DFT results

| Formula | Symmetry | Case | Method | Remark | Substitution energy [eV] |
|---|---|---|---|---|---|
| ordered Si₀.₅Sn₀.₅ | P1 | aluminum replacing silicon (site 4 of 4), 1 in 16 | PET-MAD-S 1.6 (machine-learned potential) | - | -0.1 |
| Si3GeSn2 | Imm2 | P substituting for Si (next to 4 Sn), 1 in 15 | SevenNet-0 (machine-learned potential) | - | -0.2 |
| HgMgSeTe | R3m | antimony replacing selenium, 1 in 7 | LDA | doubtful: it includes the strain energy of another functional's geometry | 2.2 |
| Ba₂O₆TiZr | Fm-3m | hafnium replacing zirconium, 1 in 4 | PBE | doubtful: it includes the strain energy of another functional's geometry | -0.2 |
| NaZnSb (sodium zinc antimonide) | P4/nmm | gallium replacing zinc, 1 in 8 | PBE | doubtful: it includes the strain energy of another functional's geometry | 0.1 |
| Ga4TeSe3 | P3m1 | P substituting for Se (site 2 of 3), 1 in 12 | RPBE+D3 | doubtful: it includes the strain energy of another functional's geometry | 1.4 |
| ordered Ge₂.₅Si₀.₅N₄ | R-3m | bismuth replacing germanium (4-fold site), 1 in 10 | AM05 | doubtful: it includes the strain energy of another functional's geometry | 4.2 |
| Sr₂NCl (strontium nitride chloride) | R-3m | copper replacing strontium, 1 in 14 | PET-OMat-S (machine-learned potential) | - | 2.9 |
| ordered Si₀.₅Ge₀.₅ | P1 | magnesium replacing silicon (site 3 of 6), 1 in 12 | LDA | doubtful: it includes the strain energy of another functional's geometry | 1.7 |
| CaMgAsBr | Pmm2 | P substituting for As, 1 in 8 | PET-OMAD-S (machine-learned potential) | - | 0.0 |
| AlAu₄ | R-3m | indium replacing aluminum, 1 in 7 | r²SCAN | - | 0.9 |
| CaIn2Si2 | P2 | Sb substituting for Si (5-fold site), 1 in 12 | r²SCAN | doubtful: it includes the strain energy of another functional's geometry | -0.7 |
| trigonal selenium | P3₂21 | substitutional antimony impurity, 1 in 27 | r²SCAN+rVV10 | doubtful: it includes the strain energy of another functional's geometry | -0.3 |
| InN₄Sc₂Y | P4/mmm | oxygen replacing nitrogen (next to 2 In and 4 Sc), 1 in 16 | vdW-DF-cx | doubtful: it includes the strain energy of another functional's geometry | -2.6 |
| rutile hafnium oxide | - | carbon replacing oxygen, 1 in 16 | MACE-MPA-0 (machine-learned potential) | - | 8.4 |
| ordered Ga₀.₆₂₅Al₀.₃₇₅Se | P3m1 | cadmium replacing aluminum (site 2 of 3), 1 in 12 | PBE+D3(BJ) | - | 1.2 |
| C₂SiV | P3m1 | aluminum replacing silicon, 1 in 9 | PBE | - | 0.1 |
| KNaSe | F-43m | phosphorus replacing selenium, 1 in 8 | r²SCAN | - | 3.5 |
| FeLiP | P4/nmm | molybdenum replacing iron, 1 in 8 | BLYP | doubtful: it includes the strain energy of another functional's geometry | 1.1 |
| BCMo₄P₂ | P-3m1 | arsenic replacing phosphorus, 1 in 8 | PBE | - | 0.6 |
| KAuCl₄ (potassium tetrachloroaurate) | P2₁/c | platinum replacing gold (site 2 of 2), 1 in 4 | PET-OMat-S (machine-learned potential) | - | 0.3 |
| GeSi2N4 | R3m | C substituting for N (site 3 of 4), 1 in 16 | MS2 | doubtful: it includes the strain energy of another functional's geometry | 3.8 |
| AlAs₃In₂ | P3m1 | selenium replacing arsenic (site 5 of 6), 1 in 24 | r²SCAN+rVV10 | doubtful: it includes the strain energy of another functional's geometry | 0.2 |
| PtPdSe4 | P21/c | Cu substituting for Pd, 1 in 4 | rev-vdW-DF2 | - | 0.7 |
| WO₃ (tungsten trioxide) | Im-3 | niobium replacing tungsten, 1 in 8 | PET-MAD-S 1.6 (machine-learned potential) | - | 0.0 |
| MgCu2-type Ni₂Sc | - | titanium replacing scandium, 1 in 8 | optB88-vdW | doubtful: it includes the strain energy of another functional's geometry | 0.7 |
| MnPS₃ (manganese phosphorus trisulfide) | C2/m | germanium replacing manganese, 1 in 6 | LDA | doubtful: it includes the strain energy of another functional's geometry | 0.3 |
| CN₇Zr₈ | P-1 | oxygen replacing nitrogen (site 2 of 4), 1 in 14 | MACE-MPA-0 (machine-learned potential) | - | -1.7 |
| AgAlSb₂Te₅ | P3m1 | tin replacing aluminum, 1 in 4 | r²SCAN+rVV10 | - | 0.4 |
| Al2CS | R3m | N substituting for C, under -3.6% of biaxial strain in the (0001) plane (on the ordered crystal's own axes), 1 in 7 | PBEsol | doubtful: it includes the strain energy of another functional's geometry | -2.4 |
| PbF₂ (lead fluoride) | Fm-3m | silicon replacing lead, 1 in 8 | MACE-MPA-0 (machine-learned potential) | - | 1.0 |
| ordered InSe₀.₇₅S₀.₂₅ | P3m1 | gallium replacing indium (site 2 of 4), 1 in 16 | PET-OMat-S+D3(BJ) (machine-learned potential) | - | -0.1 |